Tl2CO3 (C2/m): calculated and measured properties

### Density
| source | value | notes |
|---|---|---|
| r2SCAN | 7.153 g/cm³ | calculated |
| r²SCAN+rVV10 | 7.6 g/cm³ | calculated |
| expt. | 7.11 g/cm³ | monoclinic, 298 K |
| expt. | 7.16 g/cm³ | - |
| expt. | 7.2 g/cm³ | - |

### Formation energy
| source | value | notes |
|---|---|---|
| r2SCAN | -1.245 eV/atom | calculated |
| PBEsol | -1.155 eV/atom | calculated |
| HSE06 | -1.161 eV/atom | calculated |
| the learned potential PET-MAD, at its own relaxed structure and not DFT's | -1.232 eV/atom | calculated |
| r²SCAN+rVV10 | -1.243 eV/atom | calculated |
| SevenNet-l3i5 (machine-learned potential) | -1.17 eV/atom | calculated |
| expt. | -700 kJ/mol, or -1.209 eV/atom | formation enthalpy, 298 K |
| expt. | -699 kJ/mol, or -1.21 eV/atom | formation enthalpy, monoclinic, 298 K |

### Static dielectric constant
| source | value | notes |
|---|---|---|
| r²SCAN and r²SCAN+rVV10 | 16 | calculated |
| expt. | 17 | at 400 MHz |